Calculations on Hf on the Zr site next to N on the O site in monoclinic zirconium dioxide (P21/c) (charge +2, spin 1/2, on the O site with 3 Zr at a mean 2.09 Å, about C1 symmetry, nucleus: Zr with 7 O at 2.03 to 2.29 Å, 3.12 Å from the atom with the most spin) with PBEsol on HSE06 geometries yield a quadrupole interaction constant eQV_zz/h for zirconium-91 of -34.2 MHz and a Voronoi spin population of the atom of 0.014 electrons.